Calculated properties

## Al(CH<sub>3</sub>O)(CH<sub>3</sub>)<sub>2</sub>(ads) → Al(CH<sub>3</sub>)<sub>2</sub>(ads) + CH<sub>3</sub>O(ads) on Al-terminated ZrAl3-type ZrAl<sub>3</sub>(110)
RPBE//rev-vdW-DF2 results
remark: this method puts whole depositions too far uphill
reaction energy at infinite separation of the adsorbed species: 0.09 eV

## amorphous Ga<sub>2</sub>O<sub>3</sub> (a-Ga<sub>2</sub>O<sub>3</sub>), O atom (bonded to 3 Ga at 1.84 to 2.04 Å), defect-free quenched configuration #5
LAK on r2SCAN geometries results
remark: such values missed their lab check; a learned potential made the glass
¹⁷O quadrupole coupling C_Q (eQV_zz/h): 5.35 MHz

## GaAs (110) (clean surface, in-plane strain −3.0%), neutral Zn atom on Ga's site, 1.27 nm² surface cell
RPBE//r2SCAN+rVV10 results
remark: r2SCAN+rVV10 missed its lab check
segregation energy from the sixth atomic layer to the top atomic layer, negative if favourable: -0.02 eV
segregation energy from the sixth atomic layer to the second atomic layer, negative if favourable: -0.05 eV
ΔE<sub>seg</sub> from layer 6 to layer 3, negative when the atom prefers layer 3: 0.04 eV
E(layer 4) − E(layer 6): 0.00 eV

## HfB<sub>2</sub> in P6/mmm, No. 191, Y solute, chemical potentials bounded by the elemental phases or spontaneous vacancy formation, competing compounds not considered
DFT-r2SCAN results
remark: this method missed its lab check; may not be converged with the cell's size; this route is in doubt
Hf-rich equilibrium activation enthalpy of diffusion via V_Hf, with its most stable site as the zero of energy: 11.33 eV
equilibrium activation energy for diffusion by the Hf vacancy mechanism, relative to its most stable site (B-rich limit): 8.12 eV

## bare GaAs(110), C atom (bonded to O, and to Ga of the surface) of intact adsorbed CO, coverage 0.74 per nm²
r2SCAN ΔSCF on r2SCAN+rVV10 geometries results
remark: not checked against measurements
ΔBE_initial(C 1s) vs. C bonded to O in CO(g): 1.56 eV

## cubic zinc-blende GaN with 25% of the cations substituted by Cr, fully relaxed Ga<sub>36</sub>Cr<sub>12</sub>N<sub>48</sub> supercell, one special quasi-random structure
r2SCAN+rVV10 results
remark: not checked against measurements
unit-cell dimension a: 4.494 angstrom

## elementary step CO* → C* + O* on a NbSi<sub>2</sub>(10-12) slab with Si termination and 13.7 Si/nm² precoverage, surface cell area 1.53 nm²
harmonic transition-state theory on r2SCAN+rVV10//rev-vdW-DF2 results
remark: the same calculation in rev-vdW-DF2 missed its lab check on clean surfaces' barriers; the layer has a lower arrangement that the search missed; the surface itself rearranges
log10 k<sub>b</sub> (s⁻¹ per site, unit coverages) at 300 °C: -7.5
log10 of the reaction probability per incident gas molecule at 300 °C: -0.1

## the third transition state in the aqueous cleavage of the B-O bond of B(OH)F-OSi(OH)3 (a cluster model of borosilicate glass) by water (helped by H3PO4), 3 further explicit waters, etchant at 1 mol/L, associative path; at this point: H transfer
ωB97M-V/SMD//B3LYP-D4 results
WBI(B–O_leaving): 0.57
partial charge on the central B from IAO population analysis: 0.96 e
IAO charge on the leaving O: -0.82 e

## the reaction Ir(MeCp)(chd)* → Ir(MeCp)* + chd* on Ir(111) precovered with 5.6 CO per nm², 1.61 nm² cell, chd: 1,3-cyclohexadiene
optB88-vdW//rev-vdW-DF2 results
remark: the same calculation in rev-vdW-DF2 missed its lab check on clean surfaces' barriers; includes a transfer of charge that depends on the cell, and is probably overstated; DFT didn't follow the whole path
energy barrier for the surface reaction from the adsorbed initial state: 0.79 eV

## HfSiO4 in I41/amd, Au on Hf's site
DFT-HSE06 results
zero-phonon line (ZPL) for electron capture at q = -1: 4.45 eV
Franck–Condon shift for electron capture at charge -1: 1.25 eV
mean phonon energy of the q → q − 1 electron-capture transition with q = -1: 89 meV
S (Huang–Rhys, lower bound) for e⁻ capture at q = -1: 14.0
classical electron capture barrier for charge state -1: 2.06 eV
peak photon energy emitted if electron capture by the -1 charge state is radiative: 3.20 eV

## gaseous PdCp2, name: bis(cyclopentadienyl)palladium
PBE0-D3(BJ)//ωB97X-D3(BJ) results
remark: not checked against measurements; a ground state's spin is unsure
vertical ionization energy: 6.14 eV
EA_v: 0.54 eV
adiabatic electron affinity including structural rearrangement of the anion: 1.38 eV

## gas-phase formation of Ti(CH<sub>3</sub>)<sub>3</sub>F and Al(CH<sub>3</sub>)<sub>2</sub>F from Ti(CH<sub>3</sub>)<sub>2</sub>F<sub>2</sub> and Al(CH<sub>3</sub>)<sub>3</sub> via ligand exchange
collision-limit rate theory on CCSD(T)//ωB97X-D3(BJ) results
remark: not checked against measurements; no saddle was found, and the real rate may be far lower
decadic logarithm of an upper limit on the reaction rate constant in cm³ per molecule per second at 100 °C in the high-pressure limit: -10.9
decadic logarithm of an upper limit on the reaction rate constant in cm³ per molecule per second at 200 °C in the high-pressure limit: -10.4
decadic logarithm of an upper limit on the reaction rate constant in cm³ per molecule per second at 300 °C in the high-pressure limit: -10.1
decadic logarithm of an upper limit on the reaction rate constant in cm³ per molecule per second at 400 °C in the high-pressure limit: -9.9

## alpha-Al<sub>2</sub>O<sub>3</sub> in R-3c, No. 167, gallium substitutional on aluminum neighboring a carbon substitutional on oxygen (Ga<sub>Al</sub>–C<sub>O</sub>), charge 0, spin 1, about C1 symmetry, nucleus: O with 4 Al at 1.86 to 1.99 Å, 2.73 Å from the atom with the most spin, mean of 2 alike
DD-PBE0 on HSE06 geometries results
¹⁷O Fermi contact term: -12.3 MHz
electron–nuclear dipolar coupling constant T for ¹⁷O (A∥ = A<sub>iso</sub> + 2T): -3.33 MHz
e²qQ/h for ¹⁷O: 2.26 MHz
Voronoi spin population of the atom: 0.040 electrons

## amorphous In-Ga-O with In:Ga = 1:5, Ga atom (with a share of the trapped electrons; neighbours O at 1.84, 1.86 and 1.92 Å; nearest metal Ga at 2.42 Å; 2.21 Å from the defect) at an O vacancy (charge 0; the missing O was bonded to 3 Ga; nearest metals Ga at 1.7 Å, Ga at 2.2 Å, Ga at 2.2 Å, Ga at 3.4 Å and Ga at 3.5 Å)
DFT-r2SCAN results
remark: such values missed their lab check; a learned potential made the glass; includes a lasting rearrangement of the glass
⁷¹Ga quadrupolar coupling constant C_Q: -26.7 MHz
η (EFG): 0.43

## gaseous WOCl4(OMe2), name: tetrachloro(dimethyl ether)oxotungsten
G0W0@ωB97X-D3(BJ)//ωB97X-D3(BJ) results
remark: not checked against measurements
electron binding energy of occupied level 13, numbered downward from the highest with degenerate levels taken together: 14.8 eV
electron binding energy of occupied level 14, numbered downward from the highest with degenerate levels taken together: 15.1 eV
electron binding energy of occupied level 15, numbered downward from the highest with degenerate levels taken together: 15.1 eV
electron binding energy of occupied level 16, numbered downward from the highest with degenerate levels taken together: 17.3 eV
electron binding energy of occupied level 17, numbered downward from the highest with degenerate levels taken together: 17.4 eV
electron binding energy of occupied level 18, numbered downward from the highest with degenerate levels taken together: 17.8 eV

## α-cristobalite SiO<sub>2</sub>(101) surface with 4.9 single silanol groups/nm², reaction Ge-O-H* + InMe3 → Ge-O-InMe2* + CH4 (next cycle's ligand exchange; following O-H* + GeCl4 → O-GeCl3* + HCl and then O-GeCl3* + H2O → O-GeCl2(OH)* + HCl and then O-GeCl2(OH)* + H2O → O-GeCl(OH)2* + HCl and then O-GeCl(OH)2* + H2O → O-Ge(OH)3* + HCl; the grafted Ge is bonded to one O of the surface), 1.63 nm² supercell
rev-vdW-DF2//r2SCAN+rVV10 results
remark: r2SCAN+rVV10 missed its lab check on barriers
forward barrier from the adsorbed state: 0.60 eV
TS energy relative to isolated reactants: -0.15 eV
reverse activation energy relative to the adsorbed products: 1.52 eV
overall barrier for reaction and desorption, taken as the largest uphill energy difference from any earlier to any later state: 0.60 eV

## diamond (C), substitutional lithium (Li<sub>C</sub>), charge 0, spin 3/2, about C3v symmetry, nucleus: C with 4 C at 1.48 to 1.55 Å, 1.48 Å from the atom with the most spin, mean of 3 alike
DFT-HSE06 results
smallest-magnitude principal component of the carbon-13 HFC tensor: -4.27 MHz
principal ¹³C hyperfine coupling constant of intermediate magnitude: -6.78 MHz
largest-magnitude principal value of the ¹³C hyperfine tensor: -7.57 MHz
core spin-polarisation contribution to the ¹³C Fermi contact term: 0.09 MHz

## inward diffusion of C at the Si-terminated MnP-type RhSi(011) surface, b < a < c, 1.3 C/nm², surface to ≤ 2.15 Å subsurface, most stable sites
BEEF-vdW + harmonic transition-state theory on rescaled rev-vdW-DF2 geometries and vibrations results
remark: not checked against measurements; a lower route may have been missed
log₁₀[k(200 °C)/s⁻¹]: -3.2
log₁₀[k(300 °C)/s⁻¹]: -0.4
log₁₀[k(400 °C)/s⁻¹]: 1.6

## Ru(0001) with no preadsorbed species, band of the C-C stretch of CH3 bonded to C (mixed with the rock of CH3 bonded to C; the highest in wavenumber of 4 such; 2 modes per cell) at the reacting site after the step SiH3(NiPr2) → SiH3* + NiPr2*, cell area 1.0 nm²
DFT-PBEsol results
remark: the product may have lower forms
mean bond distance of the stretching bonds: 1.525 angstrom

## amorphous In-Ga-O with In:Ga = 1:1, H atom (of a hydroxyl; nearest O at 1.110 and 1.260 Å; its O has Ga at 1.83 Å (which has 4 O), In at 2.16 Å (6 O), In at 2.26 Å (7 O)) at interstitial H (charge +1; as a hydroxyl; nearest metals Ga at 2.4 Å, Ga at 2.5 Å, In at 2.6 Å, In at 2.6 Å and In at 2.7 Å)
HSE06 on r2SCAN geometries results
remark: such values missed their lab check, which had only other elements; a learned potential made the glass
quadrupolar coupling C_Q(²H): 0.053 MHz
η (EFG): 0.22

## (110)-oriented silicon in which every top surface atom carries one H atom, etch step (*Si)(*SiH)2SiF + HF(g) + H2O(g) → (*Si)(*SiH)SiF2 + *SiH2 + H2O(g) (HF breaking the Si-Si chain bond, with H2O as the proton's relay), 1.25 nm² surface cell
r2SCAN+rVV10 results
lower bound on the magnitude of the TS imaginary frequency: 969 cm⁻¹

## pyridine adsorbed on TiN(111), with a full layer of F in the places of the next N, adsorbed without dissociation, 1.08/nm²
r2SCAN+rVV10 results
remark: an idealized termination
Q<sub>Bader</sub>(adsorbate), net: 0.03 e
adsorbate-induced work-function shift, Δφ: -0.07 eV

## BN in F-43m, Mg on B's site next to a vacancy of N, in its lowest form at each charge
DFT-HSE06 results
remark: not checked against measurements
defect level E(0/-1) − E<sub>v</sub>, hydrostatic strain with ΔV/V₀ = -1.5%: 4.630 eV
defect level E(0/-1) − E<sub>v</sub>, hydrostatic strain with ΔV/V₀ = +1.5%: 4.605 eV
charge transition level ε(0/-1) relative to the VBM at -2% biaxial strain in the (001) plane, most favorable defect orientation: 4.279 eV
charge transition level ε(0/-1) relative to the VBM at +2% biaxial strain in the (001) plane, most favorable defect orientation: 4.291 eV
ε(0/-1) − E<sub>VBM</sub> for the lowest-energy orientation under [110] uniaxial stress at -1% strain: 4.489 eV
ε(0/-1) − E<sub>VBM</sub> for the lowest-energy orientation under [110] uniaxial stress at +1% strain: 4.488 eV

## amorphous mixed oxide of indium, gallium and zinc in the atomic proportions 3:1:2, O atom (bonded to 3 In and 1 Zn; 2.47 Å from the defect) at an O vacancy with one H 3.6 Å away (charge -1; as H on metal; the missing O was bonded to 3 In and 1 Ga; the metals nearest to the vacant site are Zn at 1.5 Å, Ga at 1.6 Å, In at 2.5 Å, Zn at 2.8 Å and Zn at 3.5 Å)
HSE06 on r2SCAN geometries results
remark: such values missed their lab check; a learned potential made the glass; it may ionize in a larger cell; metals trap two of the electrons, and in HSE06 such forms are almost never as stable as charge +1
¹⁷O quadrupole coupling C_Q (eQV_zz/h): 2.22 MHz

## amorphous In-Ga-O with In:Ga = 3:1, H atom (neighbours Ga at 1.69 Å (which has 4 O), In at 2.01 Å (5 O); nearest O at 2.37 and 2.47 Å) at interstitial H (charge -1; as H on metal; nearest metals Ga at 1.7 Å, In at 2.0 Å, Ga at 2.6 Å, In at 3.6 Å and Ga at 3.7 Å)
LAK on r2SCAN geometries results
remark: such values missed their lab check, which had only other elements; a learned potential made the glass; usually not the lowest form at this charge
quadrupolar coupling C_Q(²H): 0.051 MHz
η (EFG): 0.38

## amorphous In-Zn-O with In:Zn = 1:5, O atom (bonded to 1 In and 3 Zn; 3.78 Å from the defect) at interstitial H (charge +1; as a hydroxyl; nearest metals Zn at 2.3 Å, Zn at 2.3 Å, Zn at 2.6 Å, Zn at 2.6 Å and Zn at 2.7 Å)
LAK on r2SCAN geometries results
remark: such values missed their lab check; a learned potential made the glass
¹⁷O quadrupole coupling C_Q (eQV_zz/h): 1.86 MHz

## wurtzite ZnO with Li on 4.17% of the cation sites and B on 4.17% of the cation sites, stress-free, one quasi-random Zn44Li2B2O48 cell, uniform polarization reversal through the layered hexagonal structure
DFT-r2SCAN results
remark: not checked against measurements
polarization switching barrier: 126.8 meV per formula unit
energy difference between the reversed and initial states at fixed dopant positions: -2.1 meV per formula unit
spontaneous polarization P<sub>s</sub> (half the switched charge along c): 87.2 μC/cm²

## surface reaction TaF<sub>5</sub>* → TaF<sub>4</sub>* + F* on aluminum-terminated Al<sub>3</sub>Ta(110) precovered with 7.2 CH<sub>3</sub>/nm², surface cell area 1.4 nm²
harmonic transition-state theory on optB88-vdW//rev-vdW-DF2 results
remark: the same calculation in rev-vdW-DF2 missed its lab check on clean surfaces' barriers; an adsorbed state may be short-lived; the layer has a lower arrangement that the search missed; the saddle has no imaginary mode on a rigid slab; the layer rearranges into a lower form than its reference; may be too fast, as any rise to the separated fragments isn't counted
decadic logarithm of the forward rate coefficient in s⁻¹ at 200 °C: 9.4
decadic logarithm of the forward rate coefficient in s⁻¹ at 300 °C: 10.0
decadic logarithm of the forward rate coefficient in s⁻¹ at 400 °C: 10.4

## monoclinic HfO<sub>2</sub>, niobium substitutional on hafnium neighboring a calcium substitutional on hafnium (Nb<sub>Hf</sub>–Ca<sub>Hf</sub>), charge -2, spin 1/2, about C1 symmetry, nucleus: Nb with 7 O at 1.95 to 2.27 Å, part of the defect and with the most spin
r2SCAN on HSE06 geometries results
remark: transition-metal guests' couplings missed their lab check; the orbital term is left out, and may be large; in a test radical the isotropic part was over 25% off the all-electron value
dipolar ⁹³Nb hyperfine coupling T (A∥ = A<sub>iso</sub> + 2T): -89.7 MHz

## cubic SrTiO3 (Pm-3m) with La on 6.25% of the Sr sites (1.0×10²¹ cm⁻³), periodic array of neutral dopants, at the undoped r2SCAN lattice, no spin-orbit coupling
DFT-r2SCAN results
remark: not checked against measurements; forms that distort the whole host were lower
ratio of free-electron concentration to dopant concentration: 1

## cluster of 5 Sn atoms on a WS<sub>2</sub> monolayer, lowest-energy structure found, unreacted with the surface
r2SCAN+rVV10 results
remark: this method missed its lab check
cluster binding energy per atom vs. separated adatoms on the surface (positive = bound): 1.62 eV
dissociation energy for loss of one atom as an isolated adatom: 2.18 eV
energy released per atom on forming the adsorbed cluster from free gas-phase atoms (positive if exothermic): 2.63 eV
fragmentation energy into adsorbed clusters of 3 and 2 atoms: 2.91 eV

## the reaction Mo(CO)6* → Mo(CO)5* + CO* on Mo(321) precovered with 10.8 O per nm², 1.67 nm² cell
harmonic transition-state theory on rev-vdW-DF2 results
remark: this method missed its lab check on clean surfaces' barriers; the layer rearranges into a higher form than its reference, and a lower one may exist; any barrier to entering the layer is left out; may be too fast, as any rise to the separated fragments isn't counted
base-10 logarithm of the reaction probability per incident gas molecule at 300 °C, if not blocked by the layer: -4.8